Within DFT (r2SCAN), a (100)-oriented film of YMn2GeSi (~8 Å thick, outermost Mn replaced by Fe) is found to have a theoretical band gap of 0.00 eV.
Mg6Se2STe3 in #157 was studied in hybrid DFT (HSE06), where its theoretical band gap equals 2.54 eV.